Simulation summary

Q: What does MACE-MPA-0 (machine-learned potential) give for hexagonal ScTe (P63/mmc) ((0001) plane strained biaxially by -1%)?
A: The strain energy E_s is 0.937 meV atom⁻¹ and the average in-plane stress (tensile positive) is -0.589 GPa.